{"formula": "low-density amorphous structure of InGaZnO4 at 5.24 grams per cubic centimetre", "case": "In atom (neighbours O at 2.06, 2.07, 2.09 and 2.30 Å; H at 1.80 Å; nearest metal Zn at 2.98 Å; 1.8 Å from the defect) at an O vacancy holding one H (charge +1; as H on metal; the missing O was bonded to 2 In and 2 Zn; nearest metals In at 2.0 Å, Zn at 2.2 Å, In at 2.2 Å, Zn at 2.3 Å and Ga at 3.4 Å)", "xc": "HSE06 on r2SCAN geometries", "remark": "such values missed their lab check, which had only other elements; a learned potential made the glass", "quadrupole coupling constant C_Q of ¹¹⁵In [MHz]": -216, "EFG asymmetry parameter η": 0.27}